Computed values

PBEsol run on vacancy-compensated Ga-doped Pca2₁ ZrO2, Ga on 6.25% of cation sites and vacancies on 1.56% of O sites, ε = -2% (biaxial), (001) film, Zr30Ga2O63 SQS supercell, uniform P reversal, oxygen moving across the cation planes via a Pbcm structure (remark: not checked against measurements) finished: energy barrier for polarization reversal = 109.2 meV per formula unit, energy offset of the reversed-polarization state from the starting state, without dopant migration = 10.7 meV per formula unit, spontaneous polarisation along c, taken as half the switched charge = 69.8 μC cm⁻²
HSE06 run on cubic O3Y2, substitutional Co on the Y site (CoY), Y site with 6 O ligands, mean bond length 2.28 Å, net spin moment 4 μB when the charge is 0 and 3 μB when it is -1 (remark: the carrier changes its orbital on the way; a real capture probably passes through an excited state; the host also self-traps holes; such barriers missed their lab check, and real ones can be far lower) finished: Marcus barrier for hole capture in charge state -1 = 0.17 eV
r2SCAN+rVV10 run on β-Si3N4(0001) with OH and NH coverages of 6.0 and 6.0 nm⁻², etch step (*N)2(*NH)Si(OH) + HF(g) + NH3(g) → (*N)2SiF(OH)···*NH2 + NH3(g) (HF adding across the Si-N back bond (to *NH), with NH3 as the proton's relay), 1.50 nm² slab model (remark: the saddle covers only a later part of the step; the surface is metastable, as it has a lower form) finished: ZPE(TS) − ZPE(separated reactants) = 0.23 eV
PBEsol on HSE06 geometries run on hafnon (HfO4Si), substitutional Mn on the Hf site (MnHf), charge -2, spin 5/2, about D2d symmetry, nucleus: O with 1 Si at 1.60 Å, 1 Hf at 2.15 Å and 1 Mn at 2.17 Å, 2.17 Å from the atom with the most spin, mean of 4 alike finished: ¹⁷O A_iso = -9.48 MHz, ¹⁷O anisotropic HFCC A_aniso (A∥ = A_iso + 2A_aniso) = -1.14 MHz, ¹⁷O quadrupolar coupling constant CQ = -2.46 MHz, integrated spin magnetization in the atom's Voronoi volume = 0.048 electrons